[r2SCAN + Boltzmann transport with a constant relaxation time] ScPdGa (No. 62), structure optimized with r2SCAN, axes chosen so that c > a > b (remark: this method missed its lab check on Hall coefficients for a constant mean free path; a component's sign depends on the scattering that is assumed; so anisotropic that a polycrystal's value can lie far from the mean): ordinary weak-field Hall coefficient at 295 K (negative if electron-like) (field along a) = 4.99 ×10⁻¹⁰ m³/C, ordinary weak-field Hall coefficient at 295 K (negative if electron-like) (field along b) = 1.19 ×10⁻¹⁰ m³/C, ordinary weak-field Hall coefficient at 295 K (negative if electron-like) (field along c) = 0.708 ×10⁻¹⁰ m³/C, ordinary weak-field Hall coefficient at 295 K (negative if electron-like) (averaged over directions) = 2.30 ×10⁻¹⁰ m³/C
[PBEsol + Boltzmann transport with electron-phonon scattering] elemental gallium-I, setting with a shortest and b longest (remark: the same calculation in r2SCAN missed its lab check on Hall coefficients for a constant mean free path; so anisotropic that a polycrystal's value can lie far from the mean; may not be converged; the phonons aren't converged): ordinary weak-field Hall coefficient at 295 K (negative if electron-like) (field along a) = 1.56 ×10⁻¹⁰ m³/C, ordinary weak-field Hall coefficient at 295 K (negative if electron-like) (field along b) = -0.869 ×10⁻¹⁰ m³/C, ordinary weak-field Hall coefficient at 295 K (negative if electron-like) (field along c) = -0.684 ×10⁻¹⁰ m³/C, ordinary weak-field Hall coefficient at 295 K (negative if electron-like) (averaged over directions) = 0.003 ×10⁻¹⁰ m³/C
[r2SCAN + SOC + Boltzmann transport with a constant relaxation time] Lu₄Ru₇Ge₆ (No. 229), at the r2SCAN equilibrium geometry (remark: the same calculation in r2SCAN missed its lab check on Hall coefficients for a constant mean free path; the mean Hall coefficient's sign depends on the scattering that is assumed): ordinary weak-field Hall coefficient at 295 K (negative if electron-like) = -10.6 ×10⁻¹⁰ m³/C
[r2SCAN + Boltzmann transport with a constant mean free path] B20 PtGa, at the r2SCAN equilibrium geometry (remark: this method missed its lab check): ordinary weak-field Hall coefficient at 295 K (negative if electron-like) = 12.5 ×10⁻¹⁰ m³/C
[HSE06 + Boltzmann transport with a constant mean free path] D022 TaPd₃, at the r2SCAN equilibrium geometry (remark: the same calculation in r2SCAN missed its lab check): ordinary weak-field Hall coefficient at 295 K (negative if electron-like) (field along a) = 2.28 ×10⁻¹⁰ m³/C, ordinary weak-field Hall coefficient at 295 K (negative if electron-like) (field along c) = 1.41 ×10⁻¹⁰ m³/C, ordinary weak-field Hall coefficient at 295 K (negative if electron-like) (averaged over directions) = 1.99 ×10⁻¹⁰ m³/C
[RPBE + Boltzmann transport with electron-phonon scattering] NiAs-type PtSb (No. 194) (remark: the same calculation in r2SCAN missed its lab check on Hall coefficients for a constant mean free path): ordinary weak-field Hall coefficient at 295 K (negative if electron-like) (field along a) = -1.04 ×10⁻¹⁰ m³/C, ordinary weak-field Hall coefficient at 295 K (negative if electron-like) (field along c) = -1.75 ×10⁻¹⁰ m³/C, ordinary weak-field Hall coefficient at 295 K (negative if electron-like) (averaged over directions) = -1.28 ×10⁻¹⁰ m³/C, phonon-limited Hall mobility at 295 K (from the means over directions) = 6.9 cm²/(V s)
[r2SCAN + Boltzmann transport with a constant mean free path] WCoB (No. 62), structure optimized with r2SCAN, axes chosen so that c > a > b (remark: this method missed its lab check; the bands' parts of the mean Hall coefficient nearly cancel, so unequal scattering could change even its sign): ordinary weak-field Hall coefficient at 295 K (negative if electron-like) (field along a) = 5.16 ×10⁻¹⁰ m³/C, ordinary weak-field Hall coefficient at 295 K (negative if electron-like) (field along b) = 5.79 ×10⁻¹⁰ m³/C, ordinary weak-field Hall coefficient at 295 K (negative if electron-like) (field along c) = -9.01 ×10⁻¹⁰ m³/C, ordinary weak-field Hall coefficient at 295 K (negative if electron-like) (averaged over directions) = 0.647 ×10⁻¹⁰ m³/C
[HSE06 + Boltzmann transport with a constant relaxation time] Y3Zn11 (Immm), r2SCAN structure, axes a < b < c (remark: the same calculation in r2SCAN missed its lab check on Hall coefficients for a constant mean free path; a component's sign depends on the scattering that is assumed): ordinary weak-field Hall coefficient at 295 K (negative if electron-like) (field along a) = 2.24 ×10⁻¹⁰ m³/C, ordinary weak-field Hall coefficient at 295 K (negative if electron-like) (field along b) = -0.486 ×10⁻¹⁰ m³/C, ordinary weak-field Hall coefficient at 295 K (negative if electron-like) (field along c) = 1.75 ×10⁻¹⁰ m³/C, ordinary weak-field Hall coefficient at 295 K (negative if electron-like) (averaged over directions) = 1.17 ×10⁻¹⁰ m³/C
[r2SCAN + SOC + Boltzmann transport with a constant relaxation time] BaPtP (No. 198), at the r2SCAN equilibrium geometry (remark: the same calculation in r2SCAN missed its lab check on Hall coefficients for a constant mean free path; the mean Hall coefficient's sign depends on the scattering that is assumed): ordinary weak-field Hall coefficient at 295 K (negative if electron-like) = -12.6 ×10⁻¹⁰ m³/C
[r2SCAN + Boltzmann transport with a constant relaxation time] LiRh₂Ge (No. 225), at the r2SCAN equilibrium geometry (remark: this method missed its lab check on Hall coefficients for a constant mean free path): ordinary weak-field Hall coefficient at 295 K (negative if electron-like) = 2.38 ×10⁻¹⁰ m³/C
[HSE06 + Boltzmann transport with a constant mean free path] TaRhTe₄ (No. 31), r2SCAN-optimized geometry with lattice parameters a < b < c (remark: the same calculation in r2SCAN missed its lab check; without dispersion, so weakly bound layers or chains may lie too far apart; its Fermi surface is small, so slight doping could change this greatly; this method found a gap on its coarse mesh, which may be false; so anisotropic that a polycrystal's value can lie far from the mean): ordinary weak-field Hall coefficient at 295 K (negative if electron-like) (field along a) = 568 ×10⁻¹⁰ m³/C, ordinary weak-field Hall coefficient at 295 K (negative if electron-like) (field along b) = 89.8 ×10⁻¹⁰ m³/C, ordinary weak-field Hall coefficient at 295 K (negative if electron-like) (field along c) = -76.8 ×10⁻¹⁰ m³/C, ordinary weak-field Hall coefficient at 295 K (negative if electron-like) (averaged over directions) = 194 ×10⁻¹⁰ m³/C
[PBEsol + Boltzmann transport with a constant mean free path] LaNiP (No. 194), at the r2SCAN equilibrium geometry (remark: the same calculation in r2SCAN missed its lab check; so anisotropic that a polycrystal's value can lie far from the mean): ordinary weak-field Hall coefficient at 295 K (negative if electron-like) (field along a) = 1.47 ×10⁻¹⁰ m³/C, ordinary weak-field Hall coefficient at 295 K (negative if electron-like) (field along c) = 0.011 ×10⁻¹⁰ m³/C, ordinary weak-field Hall coefficient at 295 K (negative if electron-like) (averaged over directions) = 0.983 ×10⁻¹⁰ m³/C
[r2SCAN + Boltzmann transport with a constant mean free path] ScCu₄In (No. 216), at the r2SCAN equilibrium geometry (remark: this method missed its lab check; the mean Hall coefficient's sign depends on the scattering that is assumed; the bands' parts of the mean Hall coefficient nearly cancel, so unequal scattering could change even its sign): ordinary weak-field Hall coefficient at 295 K (negative if electron-like) = 17.2 ×10⁻¹⁰ m³/C
[r2SCAN + Boltzmann transport with electron-phonon scattering] BaPd (No. 63), setting with a shortest and b longest (remark: this method missed its lab check on Hall coefficients for a constant mean free path; so anisotropic that a polycrystal's value can lie far from the mean; may not be converged; the functionals disagree on the Hall coefficient's sign): ordinary weak-field Hall coefficient at 295 K (negative if electron-like) (field along a) = 87.6 ×10⁻¹⁰ m³/C, ordinary weak-field Hall coefficient at 295 K (negative if electron-like) (field along b) = -8.09 ×10⁻¹⁰ m³/C, ordinary weak-field Hall coefficient at 295 K (negative if electron-like) (field along c) = -33.6 ×10⁻¹⁰ m³/C, ordinary weak-field Hall coefficient at 295 K (negative if electron-like) (averaged over directions) = 15.3 ×10⁻¹⁰ m³/C, phonon-limited Hall mobility at 295 K (from the means over directions) = 42 cm²/(V s)
[LAK + Boltzmann transport with a constant mean free path] TaB (tantalum monoboride) (No. 63), r2SCAN cell and atomic positions, with b > a > c (remark: the same calculation in r2SCAN missed its lab check): ordinary weak-field Hall coefficient at 295 K (negative if electron-like) (field along a) = -5.80 ×10⁻¹⁰ m³/C, ordinary weak-field Hall coefficient at 295 K (negative if electron-like) (field along b) = -4.41 ×10⁻¹⁰ m³/C, ordinary weak-field Hall coefficient at 295 K (negative if electron-like) (field along c) = -9.18 ×10⁻¹⁰ m³/C, ordinary weak-field Hall coefficient at 295 K (negative if electron-like) (averaged over directions) = -6.46 ×10⁻¹⁰ m³/C
[r2SCAN + SOC + Boltzmann transport with a constant relaxation time] LaRh₂Si₂ (No. 139), at the r2SCAN equilibrium geometry (remark: the same calculation in r2SCAN missed its lab check on Hall coefficients for a constant mean free path; a component's sign depends on the scattering that is assumed): ordinary weak-field Hall coefficient at 295 K (negative if electron-like) (field along a) = 5.33 ×10⁻¹⁰ m³/C, ordinary weak-field Hall coefficient at 295 K (negative if electron-like) (field along c) = 2.00 ×10⁻¹⁰ m³/C, ordinary weak-field Hall coefficient at 295 K (negative if electron-like) (averaged over directions) = 4.22 ×10⁻¹⁰ m³/C